DFT results

When a Co(Pt) center (next to 1 Mn and 11 Pt) in MnPt₈ (No. 139) (1 of 24 replaced) is calculated with DFT (PBEsol), the substitutional energy is 0.18 eV.

We ran DFT (r2SCAN) on WSi₇GeC₇ (No. 8) (pair in the far arrangement) (remark: doubtful: the cells may differ in a second way, such as a distortion that only some of them made, so their differences needn't come from the stated change) and found that its pair association energy (negative favors association) is -1.146 eV.

We ran MACE-MPA-0 (machine-learned potential) on Ni₄SnSiO₈ (No. 216) and found that its cell volume per atom is 10.6 Å3/atom.

We ran PBE0 on a neutral Ru vacancy in ZrRu2Sn (P4/mmm) (32-atom cell) and found that its calculated energy gap between occupied and unoccupied states is 0.000 eV.